Compound  Symmetry  Method  Result
TaNiRhPd  Pmmm  r²SCAN  volume 13.9 Å³/atom
Y2MgGeC  P4/mmm  r²SCAN  unscreened plasma energy of free electrons 1.81 eV; least unscreened plasma energy over polarisations 1.75 eV; lowest plasmon 14.35 eV; sunlight absorbed by an opaque piece 55 %; daylight through a 10 nm film 25 %; width of hyperbolic range 0.00 eV